{"formula": "HfC", "sg": "Fm-3m, #225", "case": "Si impurity, Δμi ≤ 0 and vacancy E_f ≥ 0 as the only bounds on the rich limits, no limits from other compounds", "xc": "RPBE on r2SCAN geometries", "remark": "the same calculation in r2SCAN missed its lab check", "Q (V_C mechanism, equilibrium, Hf-rich, from the most stable site) [eV]": 2.68, "activation energy for C-vacancy-mediated diffusion at equilibrium under C-rich conditions, referenced to the most stable site [eV]": 3.80}